DFT results

CuGaAsCl (space group I212121), at 2 GPa by DFT (PBE) => longest As–X distance (X = first-shell neighbor) 2.387 Å, volumetric change -4.993 %
Zn2AsBr (space group P2, monoclinic), +1.6% biaxial strain in the (001) plane by PBE+D3(BJ) => longest As–X distance (X = first-shell neighbor) 2.540 Å, out-of-plane strain ε_⊥ for the (001) orientation -0.942 %
In2GaAlP2As2 (space group Pm), +3.6% biaxial strain in the (010) plane by DFT (PBE) => longest As–X distance (X = first-shell neighbor) 2.738 Å, out-of-plane strain ε_⊥ for the (010) orientation -1.886 %
Al2B2N3As (space group Pmm2) by rVV10 => longest As–X distance (X = first-shell neighbor) 2.017 Å
Ga4Al3As7 (gallium aluminum arsenide) (space group Cm, monoclinic), -2.4% biaxial strain in the (100) plane by DFT-LDA => longest As–X distance (X = first-shell neighbor) 2.436 Å, out-of-plane strain ε_⊥ for the (100) orientation 1.464 %
β-nickel diarsenide, +0.8% biaxial strain in the (001) plane by DFT (r2SCAN) => longest As–X distance (X = first-shell neighbor) 2.463 Å, out-of-plane strain ε_⊥ for the (001) orientation -0.731 %
Sc2Ta2GaAs (scandium tantalum gallium arsenide) (space group F222, orthorhombic), +1.6% biaxial strain in the (010) plane by DFT (PBE) => longest As–X distance (X = first-shell neighbor) 2.826 Å, out-of-plane strain ε_⊥ for the (010) orientation -1.103 %
Ga5P2As2Sb (space group Cm, monoclinic), -4.5% biaxial strain in the (001) plane by DFT (PBEsol) => longest As–X distance (X = first-shell neighbor) 2.440 Å, out-of-plane strain ε_⊥ for the (001) orientation 3.455 %